* reaction Al(hfac)* → Al* + hfac* on Ru(0001), hfac: hexafluoroacetylacetonate: harmonic transition-state theory on rev-vdW-DF2 (remark: this method missed its lab check on barriers) 200 °C forward rate constant, log10(k/s⁻¹) -1.2, 300 °C forward rate constant, log10(k/s⁻¹) 1.4, 400 °C forward rate constant, log10(k/s⁻¹) 3.2, log10 of the site-normalized backward rate constant in s⁻¹ at unit coverages, 300 °C 10.1